Simulation summary

Cr solute atom at the Σ3 (111) symmetric tilt grain boundary about [1-10] in fcc Cu, one solute atom per 0.66 nm² by r2SCAN (remark: not checked against measurements) => free-surface segregation energy from a substitutional site in bulk Cu (negative if bound) (solute at its most stable site on either fracture surface) -0.11 eV
indium at the coincidence-lattice interface of copper (111) with the (0001) face of β-phase Si3N4, one solute atom per 0.50 nm², matched at 9:1 surface cells, rotated by 0°, Si3N4 strained by -0.3% and -0.3% by r2SCAN (remark: not checked against measurements; an idealized interface, with no sites tried inside the Si3N4; the conductor would break within itself first; the fracture surfaces are metastable; holds only for this coverage, as the guest rebuilds the face; includes a transfer of charge that parted faces wouldn't have) => free-surface segregation energy from a substitutional site in bulk Cu (negative if bound) (solute on the Si3N4 fracture surface) -1.29 eV